Computed values

Within HSE06, a vanadium-for-aluminum substitution in AlN (charge 0, spin 1, about C3v symmetry, nucleus: V with 4 N at 1.96 to 2.01 Å, part of the defect and with the most spin) (remark: not checked against measurements) is found to have a CQ(⁵¹V) of -0.11 MHz. Within r²SCAN on HSE06 geometries, a vanadium-for-indium substitution in bixbyite In2O3 (charge 0, spin 1, on the In site with 6 O at a mean 2.19 Å, about C2 symmetry, nucleus: V with 6 O at 2.02 to 2.15 Å, part of the defect and with the most spin) (remark: not checked against measurements) is found to have a CQ(⁵¹V) of 6.08 MHz.